Calculated properties

In experiments on CaF2 (Fm-3m), the shear modulus is 42.5 GPa (fluorite) and the Young's modulus is 111 GPa (polycrystal, coarse-grained). Calculations on calcium difluoride (space group Fm$\bar{3}$m) with r2SCAN yield a shear modulus of 44 GPa and an elastic modulus of 114 GPa. With PBEsol, we obtain for calcium niobium oxide (CaNbO$_3$) (space group Pnma) a shear modulus of 79 GPa and an elastic modulus of 207 GPa. With r2SCAN, we obtain for AgCuSiTe$_4$Zn (space group I$\bar{4}$) a r2SCAN-calculated ε$_{inf}$ of 10.80. Calculations on LiSr$_3$Tl intermetallic (space group Cmcm) (wavelength: 555, thickness: 200) with PBEsol yield a lowest of the three principal plasma energies of 2.10 eV, an ω$_p$,mid/ω$_p$,max (principal values) of 0.90, an optical reflectance for 555 nm light of 53 %, a plasmonic figure of merit −ε′/ε″ at 555 nm of 0.53, a CIE 1976 lightness (L*) of 76.9 and an a* of 2. With rev-vdW-DF2, we obtain for cesium rhenium oxide (Cs$_3$ReO$_4$) (space group I$\bar{4}$2m) a volume of 23.6 Å³/atom. With r2SCAN, we obtain for sodium cadmium chloride (Na$_3$Cd$_2$Cl$_7$) (space group Cmc2$_1$) a bulk elastic modulus of 29 GPa. Calculations on chalcopyrite copper aluminium ditelluride with at 0 K, r2SCAN yield a largest linear electro-optic coefficient at constant strain of 2.70 pm/V, a maximum ratio of clamped n³r to the dielectric constant in the field direction of 6.71 pm/V and a clamped n³r along the optimal direction of 67.9 pm/V. With r2SCAN, we obtain for YMg2In3 (space group Pmmm) (spin-orbit: if heavy) an ω$_{log}$ (r2SCAN, with any SOC correction) of 9.3 meV, a clean-limit London penetration depth (r2SCAN, with any spin-orbit correction) of 47 nm, a clean-limit coherence length (r2SCAN, with any SOC correction) of 579 nm, a spread of the SC gap Δ(k) over the FS (r2SCAN, incl. any SOC correction) of 117 % and a λ$_{ep}$⟨(ħω)²⟩ in r²SCAN, including any correction for spin–orbit coupling of 86 meV². Calculations on CdI2-type palladium ditelluride with r2SCAN yield a shear modulus of 22 GPa and an elastic modulus of 57 GPa. Calculations on a (010)-oriented BiIO$_2$Sr surface (space group Cmcm) with r2SCAN+rVV10 yield an ionization potential of 6.52 eV. As measured, AgGaTe2 (I-42d) has an electronic permittivity of 11.86 (chalcopyrite, in the basal plane). Calculations on AgGaTe2 (space group I-42d) with r2SCAN yield a r2SCAN-calculated ε$_{inf}$ of 10.00. Calculations on strontium tin oxide (Sr$_2$Sn$_3$O$_8$) (space group P6$_3$mc) with r2SCAN yield a formation energy from the elements of -2.21 eV atom⁻¹.